{"formula": "Sc", "sg": "P6₃/mmc, no. 194", "case": "decohesion between adjacent (0001) planes, cut across the 2.59 Å interlayer gap", "xc": "r²SCAN", "remark": "a lower, probably false magnetic state was set aside", "broken-bond density [per nm²]": 31.2, "longitudinal modulus along the plane normal [GPa]": 97}